Simulation summary

Compound; System; Theory; Remark; Activation energy for reaction out of the adsorbed state from the Arrhenius equation at 250 °C [eV]; lg(A/s⁻¹) for the forward reaction of the adsorbed reactant, T = 250 °C; log10(k/s⁻¹) from the adsorbed state at 250 °C; log10 of the reactive uptake coefficient at 250 °C
amorphous HfO2 film surface with an areal OH density of 6.7/nm²; "reaction [C7H5O2]* + HfCl4 → Cl* + [C7H5O2]HfCl3* at a full inhibitor layer of benzoic acid (bound by PhCOOH + OH* → C7H5O2* + H2O; 5.0 per nm²), in-plane cell area 1.19 nm², pressure of the gas 10 Pa"; transition-state theory on r2SCAN+rVV10; "not checked against measurements; from a constrained structure, not a true saddle; one patch of a glass that a learned potential made; with estimated vibrations"; 3.41; 11.4; -21.5; -34.9